Computed values

When Hf(CH3O)(MeCp)2(CH3) adsorbed on Si-terminated HfSi(210) (axes b < c < a) is calculated with rev-vdW-DF2, the change in zero-point vibrational energy (ZPVE) upon adsorption is 0.08 eV, the Bader net charge Q$_{ads}$ is -0.22 e, the Δφ on adsorption at 2.14 nm² per adsorbate is -0.78 eV and the largest harmonic frequency of the adsorbed species is 3159 1/cm. We ran rev-vdW-DF2 on Al(CH$_{3}$)$_{2}$Cl on Al-terminated D0₂₃-ZrAl$_{3}$(110) (remark: some starts fell apart, so it may be short-lived) and found that its change in zero-point vibrational energy (ZPVE) upon adsorption is 0.01 eV, its Bader net charge Q$_{ads}$ is -1.05 e, its Δφ on adsorption at 1.47 nm² per adsorbate is 0.06 eV and its largest harmonic frequency of the adsorbed species is 3008 1/cm. When the AlH(N(CH$_{3}$)$_{2}$)2 adsorbate on the aluminum-terminated NiAl (100) surface is calculated with rev-vdW-DF2, the change in zero-point vibrational energy (ZPVE) upon adsorption is 0.05 eV, the Δφ on adsorption at 1.0 nm² per adsorbate is -0.57 eV and the largest harmonic frequency of the adsorbed species is 2977 1/cm. We ran rev-vdW-DF2 on Si$_{2}$Cl$_{6}$ on a ScSi(010) surface terminated by both Sc and Si atoms (indexed with c < a < b) (remark: some starts fell apart, so it may be short-lived) and found that its change in zero-point vibrational energy (ZPVE) upon adsorption is -0.03 eV, its Bader net charge Q$_{ads}$ is -1.58 e, its Δφ on adsorption at 1.16 nm² per adsorbate is 1.37 eV and its largest harmonic frequency of the adsorbed species is 533 1/cm. We ran rev-vdW-DF2 on MoO$_{2}$I on Mo(111) (remark: a pose with a barely broken bond is lower; some starts fell apart, so it may be short-lived) and found that its change in zero-point vibrational energy (ZPVE) upon adsorption is 0.03 eV, its Bader net charge Q$_{ads}$ is -1.76 e, its Δφ on adsorption at 1.2 nm² per adsorbate is 0.27 eV and its largest harmonic frequency of the adsorbed species is 541 1/cm. When CH$_{3}$C(CH$_{2}$)NCH$_{2}$ on a NiSi(010) surface terminated by both Ni and Si atoms (indexed with b < a < c) is calculated with rev-vdW-DF2, the change in zero-point vibrational energy (ZPVE) upon adsorption is 0.07 eV, the Bader net charge Q$_{ads}$ is -1.39 e, the Δφ on adsorption at 1.16 nm² per adsorbate is -1.00 eV and the largest harmonic frequency of the adsorbed species is 3050 1/cm. We ran rev-vdW-DF2 on CH$_{3}$CH$_{2}$OH on Pt(111) and found that its change in zero-point vibrational energy (ZPVE) upon adsorption is 0.02 eV, its Bader net charge Q$_{ads}$ is 0.12 e, its Δφ on adsorption at 1.29 nm² per adsorbate is -0.76 eV and its largest harmonic frequency of the adsorbed species is 3544 1/cm. When adsorbed Co(CO)$_{3}$(NO) on Co/Si-terminated CoSi$_{2}$(110) is calculated with rev-vdW-DF2 (remark: a bond is so stretched that an adsorbate may be little more than its pieces; a ligand is bound by another atom than usual), the change in zero-point vibrational energy (ZPVE) upon adsorption is -0.03 eV, the Bader net charge Q$_{ads}$ is -1.84 e, the Δφ on adsorption at 1.21 nm² per adsorbate is 0.66 eV and the largest harmonic frequency of the adsorbed species is 2026 1/cm. We ran rev-vdW-DF2 on Al(acac)(CH$_{3}$)$_{2}$* on Al-terminated Ni$_{2}$Al$_{3}$(10$\bar{1}$1) (acac: acetylacetonate) and found that its change in zero-point vibrational energy (ZPVE) upon adsorption is -0.01 eV, its Bader net charge Q$_{ads}$ is -1.79 e, its Δφ on adsorption at 1.93 nm² per adsorbate is -0.15 eV and its largest harmonic frequency of the adsorbed species is 3062 1/cm. We ran rev-vdW-DF2 on PH$_{3}$ on Rh(100) and found that its change in zero-point vibrational energy (ZPVE) upon adsorption is 0.09 eV, its Bader net charge Q$_{ads}$ is 0.25 e, its Δφ on adsorption at 1.16 nm² per adsorbate is -0.56 eV and its largest harmonic frequency of the adsorbed species is 2336 1/cm.